DFT results

r²SCAN gives wurtzite AlAs [P63mc, hexagonal] (on the lattice of GaAs) an elastic Debye temperature of 402.3 K. As measured, unstrained AlAs (sphalerite, F-43m) has a Debye temperature of 417 K.
PET-MAD-S 1.6 (machine-learned potential) gives InAl5P3As3 [Cm, monoclinic] an elastic Debye temperature of 396.7 K.
MACE-MPA-0 (machine-learned potential) gives ordered In0.5Ga0.5As [Cm, monoclinic] an elastic Debye temperature of 241.2 K.
PBE gives wurtz-stannite MgCu2SiS4 an elastic Debye temperature of 367.5 K.
PET-MAD-S 1.6 (machine-learned potential) predicts that ordered Ga0.6Al0.4Sb0.4As0.6 [Imm2, orthorhombic] has an elastic Debye temperature of 306.9 K.
r²SCAN gives Pb3SnTe4 [Cmmm, orthorhombic] an elastic Debye temperature of 192.6 K.
PBEsol predicts that ScInGaN3 [P3m1, trigonal] has an elastic Debye temperature of 584.8 K.
PBEsol predicts that Pb2SnTi3O9 [P-3m1, trigonal] has an elastic Debye temperature of 516.6 K.
PBEsol gives ordered AlP0.5As0.5 [P-4m2, tetragonal] an elastic Debye temperature of 442.9 K.
LDA gives ordered ZnSe0.75Te0.25 [P3m1, trigonal] an elastic Debye temperature of 265.4 K.
PBEsol gives HfZrN2 [P4/mmm] an elastic Debye temperature of 576.0 K.
r²SCAN predicts that BaSnZr2O6 [Pmm2] has an elastic Debye temperature of 442.3 K.
PET-OMAD-S (machine-learned potential) predicts that Sn2GeSi3N8 [Pm] has an elastic Debye temperature of 537.3 K.
PBEsol predicts that NbW2Mo [P4mm, tetragonal] has an elastic Debye temperature of 384.9 K.
rev-vdW-DF2 gives TiAlC2 [P4/mmm, tetragonal] an elastic Debye temperature of 798.7 K.
PBE gives ordered In0.75Al0.25Sb0.5P0.5 [Amm2, orthorhombic] (remark: doubtful) an elastic Debye temperature of 246.8 K.
PET-OMat-S (machine-learned potential) predicts that HfZr2N3 [P63/mmc] has an elastic Debye temperature of 561.1 K.
PBEsol predicts that MnCo3 [Pm-3m] has an elastic Debye temperature of 636.0 K.
r²SCAN predicts that RuTeSe [Pmn21, orthorhombic] has an elastic Debye temperature of 374.9 K.
SevenNet-l3i5 (machine-learned potential) gives LiPd [R-3m, rhombohedral] an elastic Debye temperature of 287.8 K.
MACE-MPA-0 (machine-learned potential) gives Cd3MnS4 [Pmm2, orthorhombic] an elastic Debye temperature of 212.7 K.
revPBE predicts that FePI [Pmn21, orthorhombic] has an elastic Debye temperature of 375.4 K.
PBEsol gives ordered In2.5Al0.5N2As [Cm, monoclinic] (remark: doubtful) an elastic Debye temperature of 323.1 K.
PBEsol gives HfTaC2 [P4/mmm, tetragonal] an elastic Debye temperature of 587.5 K.
PBEsol gives In3P2As [P3m1] an elastic Debye temperature of 272.3 K.
LDA predicts that wurtzite InP [P63mc] has an elastic Debye temperature of 298.5 K. Measurements on InP (cubic, F-43m) find a Debye temperature of 420 K (300 K).
PBEsol gives MgAl [P4/mmm] an elastic Debye temperature of 476.8 K.
PBEsol gives NaAgH2O2 [P21212, orthorhombic] an elastic Debye temperature of 251.7 K.
PBE gives AgCd2CCl [P4/mmm, tetragonal] an elastic Debye temperature of 236.8 K.
r2SCAN+D4+SOC gives HAlO2 [Pmn21] an elastic Debye temperature of 1119 K.
GFN1-xTB (tight binding) predicts that rock-salt GaAs [Fm-3m, cubic] has an elastic Debye temperature of 228.9 K. In experiments on GaAs (cubic, F-43m), the Debye temperature is 344 K.
PET-OMat-S (machine-learned potential) predicts that ordered Ge0.9Si0.1 [R3m, rhombohedral] has an elastic Debye temperature of 347.5 K.